Calculated properties

1. rhombohedral GaInSe2 in R3m, #160, (0001) in-plane biaxial strain of +2%, no out-of-plane cell relaxation: PBE+D3(BJ) lowest optical phonon at the zone centre (negative if imaginary) 45.88 cm⁻¹
2. spinel CdCr2S4 in Fd-3m, #227: MACE-MPA-0 (machine-learned potential) lowest optical phonon at the zone centre (negative if imaginary) 90.19 cm⁻¹
3. SnSi7C8 in P3m1: MACE-MPA-0 (machine-learned potential) lowest optical phonon at the zone centre (negative if imaginary) 73.50 cm⁻¹
4. monoclinic HfN4Nb2Ti in P2/m, #10: PET-OMat-S (machine-learned potential) lowest optical phonon at the zone centre (negative if imaginary) -189.0 cm⁻¹
5. trigonal Al2As3Ga in P3m1, #156: LDA lowest optical phonon at the zone centre (negative if imaginary) 61.20 cm⁻¹
6. BaEuSn2O6 in P4/mmm: PET-OMat-S (machine-learned potential) lowest optical phonon at the zone centre (negative if imaginary) -109.3 cm⁻¹
7. orthorhombic O4SiZr in Cmmm, #65: GGA-PBEsol lowest optical phonon at the zone centre (negative if imaginary) 133.9 cm⁻¹
8. monoclinic O8RuTiV2 in Cm, #8: MACE-MPA-0 (machine-learned potential) lowest optical phonon at the zone centre (negative if imaginary) 113.7 cm⁻¹
9. AlGaB2As4 in P-42m: MACE-MPA-0 (machine-learned potential) lowest optical phonon at the zone centre (negative if imaginary) 88.69 cm⁻¹
10. YAl2N3 in P3m1: GGA-PBE lowest optical phonon at the zone centre (negative if imaginary) 81.46 cm⁻¹, mean electronic relative permittivity 6.068
11. rhombohedral Bi2O6PbSn in R-3, #148: LDA lowest optical phonon at the zone centre (negative if imaginary) 66.70 cm⁻¹
12. trigonal Cd2STe in P3m1, #156, +1.5% (0001) biaxial strain: Stillinger-Weber (force field) lowest optical phonon at the zone centre (negative if imaginary) 71.76 cm⁻¹